First-principles data

Within r²SCAN+rVV10 with HSE06 band edges, the 2D heterostructure ZrS2/WSe2 (remark: this method failed a lab check: barrier for holes) is found to have a band offset VBM(WSe2) − VBM(ZrS2) of 1.68 eV.
Within r²SCAN+rVV10, cubic SrTiO3 (100) grown on cubic PbSe (100) is found to have a work of separation W_sep of 0.564 J/m2, a shortest distance across the interface of 2.72 Å and an interfacial dipole shift of 0.0110 eV.
W (110) [Im-3m] grown on hexagonal BaAgSb (10-10) was studied in r²SCAN+rVV10, where its shortest distance across the interface equals 2.71 Å and its interfacial dipole shift equals 1.22 eV.
the tetragonal Zr3GeO8 (001)/monoclinic TaON (100) heterojunction was studied in r²SCAN+rVV10 with HSE06 band edges, where its band offset VBM(Zr3GeO8) − VBM(TaON) equals -1.66 eV and its band offset CBM(Zr3GeO8) − CBM(TaON) equals 0.979 eV.
cubic Nb (100) grown on tetragonal ZnP2 (001) was studied in r²SCAN+rVV10, where its shortest distance across the interface equals 2.45 Å and its interfacial dipole shift equals -0.224 eV.
rhombohedral BaSiF6 (10-10) grown on rhombohedral Al2O3 (01-12), fit 2 was studied in r²SCAN+rVV10, where its work of separation W_sep equals 0.789 J/m2, its shortest distance across the interface equals 1.92 Å and its interfacial dipole shift equals -0.630 eV.
Within HSE06 + SOC, In0.1875Al0.25Ga0.5625As/AlxGa1−xAs (x = 0.4375) on GaAs(001) is found to have a band offset CBM(Al0.4375Ga0.5625As) − CBM(In0.1875Al0.25Ga0.5625As) of 0.303 eV, a band offset VBM(In0.1875Al0.25Ga0.5625As) − VBM(Al0.4375Ga0.5625As) of 0.184 eV, a calculated Eg(In0.1875Al0.25Ga0.5625As) of 1.43 eV and a calculated Eg(Al0.4375Ga0.5625As) of 1.92 eV.
the orthorhombic PdSe2 (001)/cubic GeTe (100) heterojunction was studied in r²SCAN+rVV10 with HSE06 band edges, where its band offset VBM(PdSe2) − VBM(GeTe) equals -0.405 eV.